Computed values

three-step thermal ALD of TiSi$_2$ on silicon-terminated C54-phase TiSi$_2$(111) with Ti(C$_6$H$_6$)$_2$, SiHCl$_3$ and H$_2$ pulsed in that order, doses: 10 Pa for 2 s then 100 Pa for 10 s then 100 Pa for 10 s, with 5 s purges; a mean-field microkinetic model on r2SCAN+rVV10//rev-vdW-DF2 (worse than guessing on published processes) (remark: this model missed its lab check; the model has no sink for the precursor's carbon, so any that stays limits growth; saturation is unsure, as dense layers rebuild the surface; no growth of TiSi2; that may be false, as this functional puts deposition too far uphill; the lack of growth may be false, as a ligand can't leave in the model); net Si growth per cycle (100 °C) 0.00 atoms/nm²; net Ti growth per cycle (100 °C) 0.00 atoms/nm²